- As2HfLi2 in P-3m1, no. 164: r²SCAN+rVV10 shear modulus 49 GPa, Young's modulus 118 GPa
- BaCaCu2O4 in P4/mmm, no. 123: r²SCAN+U bulk modulus 124 GPa
- CMo3Os2 in P4132, no. 213, (310) surface plane: r2SCAN work function 4.6 eV
- Zr2SnC MAX phase in P63/mmc: G0W0 from r²SCAN narrowing of the bands at the Fermi level by G0W0 from r2SCAN 0.00 %, occupied bandwidth by G0W0 from r2SCAN 5.78 eV, quasiparticle weight Z at the Fermi level by G0W0 from r2SCAN 0.74
- AgCuIn2Se4 in I-4, no. 82, (110) surface plane: r²SCAN+rVV10 surface energy 0.5 J/m2
- Ca3SnTe4 in R-3m, no. 166: HSE06 net magnetic moment 0.0 μB/atom
- tetradymite-type Sb2Te2Se in R-3m: r²SCAN+rVV10 lattice thermal conductivity along a at 300 K by the Boltzmann equation in r2SCAN 2.55 W/(m K), lattice thermal conductivity along b at 300 K by the Boltzmann equation in r2SCAN 2.55 W/(m K), lattice thermal conductivity along c at 300 K by the Boltzmann equation in r2SCAN 0.68 W/(m K), free path beyond which half of the heat is carried at 300 K by the Boltzmann equation in r2SCAN 21.4 nm, mean lattice thermal conductivity with one isotope of each element at 300 K by the Boltzmann equation in r2SCAN 1.93 W/(m K), share of the heat-carrying phonons' scattering that is by four-phonon collisions at 300 K by the Boltzmann equation in r2SCAN 9.6 %
- LaEr2Si4 in Immm, (001) surface: r2SCAN surface energy 1.2 J/m2